With rev-vdW-DF2//r2SCAN+rVV10, we obtain for acetic acid adsorbed on Si(110), with one H on each top Si atom (molecularly adsorbed at 0.80 per nm²) (remark: not checked against measurements; at best metastable, as a reacted form is lower in r2SCAN+rVV10) an adsorption energy (negative if bound) of -0.24 eV.
With rev-vdW-DF2, we obtain for trisilylamine adsorbed on bare TiN(100) (molecularly adsorbed at 0.86 per nm²) (remark: the same calculation in r2SCAN+rVV10 missed its lab check; at best metastable, as a reacted form is lower in r2SCAN+rVV10) an adsorption energy (negative if bound) of -1.57 eV.
With r2SCAN+rVV10, we obtain for Mo(CO)6 on α-cristobalite SiO2(101) with 4.9 single silanols per nm² (molecularly adsorbed at 0.61 per nm²) (remark: this method missed its lab check) an adsorption energy (negative if bound) of -0.56 eV.
Calculations on CF2 on aminated monoclinic-phase HfO2(001), 3.8 μ₂-NH2 and 3.8 μ₂-OH per nm² (molecularly adsorbed at 0.95 per nm²) with rev-vdW-DF2//r2SCAN+rVV10 (remark: not checked against measurements; the surface is metastable, as it has a lower form; at best metastable, as a reacted form is lower in r2SCAN+rVV10; a bond of the surface opens) yield an adsorption energy (negative if bound) of -1.37 eV.
With rev-vdW-DF2//r2SCAN+rVV10, we obtain for VOCl3/hydroxylated α-Al2O3(0001), bridging OH density 15.3 nm⁻² (molecularly adsorbed at 0.73 per nm²) (remark: not checked against measurements) an adsorption energy (negative if bound) of -0.44 eV.
Calculations on F* on Rh(111) with 4.0 pre-adsorbed I* per nm² (supercell area of 1.01 nm²) with rev-vdW-DF2 (remark: this method missed its lab check on clean surfaces) yield an adsorption energy E_ads (negative = bound) of -3.81 eV and a change in E_ads with respect to the pristine surface (positive = less strongly bound) of -0.04 eV.
With r2SCAN+rVV10, we obtain for pyridine adsorbed on 4H-SiC(0001), with one H on each top Si atom (coverage 1.02 per nm², intact) (remark: not checked against measurements) an adsorption energy (negative if bound) of -0.35 eV.
Calculations on SiMe3(NHSiMe3) adsorbed on fluorinated wurtzite ZnO(10-10), with 11.9 F per nm² (molecularly adsorbed at 0.50 per nm²) with ωB97M-V//r2SCAN+rVV10 (remark: not checked against measurements; the surface is metastable, as it has a lower form; a bond of the surface opens) yield an adsorption energy (negative if bound) of -1.61 eV.
Calculations on NH3 on fluorinated m-ZrO2(-111), surface F density 18.0 × 10¹⁴ cm⁻² (molecularly adsorbed at 0.75 per nm²) with HSE06-D3//r2SCAN+rVV10 (remark: not checked against measurements; the surface is metastable, as it has a lower form; a bond of the surface opens) yield an adsorption energy (negative if bound) of -1.39 eV.
Calculations on Pt(MeCp)Me3 adsorbed on Si0.5Ge0.5(100), with OH on each dimer's Si and H on its Ge, on alternate sides of the row (molecularly adsorbed at 0.82 per nm²) with HSE06-D3//r2SCAN+rVV10 (remark: not checked against measurements; one random arrangement of the alloy) yield an adsorption energy (negative if bound) of -0.84 eV.
Calculations on SiHCl3 adsorption on Ge(100)-2×1 with a single H on each atom of every dimer (molecularly adsorbed at 0.78 per nm²) with RPBE-D3//r2SCAN+rVV10 (remark: not checked against measurements) yield an adsorption energy (negative if bound) of -0.29 eV.
Calculations on H2O adsorbed on fluorinated anatase TiO2(001), with 4.7 terminal F per nm² (molecularly adsorbed at 0.78 per nm²) with rev-vdW-DF2//r2SCAN+rVV10 (remark: not checked against measurements; the real surface's reconstruction is left out) yield an adsorption energy (negative if bound) of -0.83 eV.
With rev-vdW-DF2, we obtain for SiCl2 adsorbed on Mo(110) (remark: this method missed its lab check) an adsorption energy E_ads (negative = bound) of -3.06 eV and a reaction energy to form it from the gases HCl, SiH4 and H2 of -3.26 eV.
With rev-vdW-DF2, we obtain for atomic I adsorbed on N-terminated ε-TaN(10-11) (remark: this method missed its lab check) an adsorption energy E_ads (negative = bound) of -3.80 eV and a reaction energy of formation from gaseous HI and gaseous H2 of -2.68 eV.
Calculations on InCl3 adsorbed on single-layer MoS2 without a substrate (molecularly adsorbed at 0.72 per nm²) with ωB97M-V//r2SCAN+rVV10 (remark: not checked against measurements; counts from the monomer, though the vapour can be largely dimers) yield an adsorption energy (negative if bound) of -0.83 eV.
Calculations on CH3 adsorbed on Al-terminated γ-TiAl(110) with optB88-vdW//rev-vdW-DF2 (remark: the same calculation in rev-vdW-DF2 missed its lab check) yield an adsorption energy E_ads (negative = bound) of -1.89 eV and a reaction energy of formation from gaseous CH4 and gaseous H2 of 0.52 eV.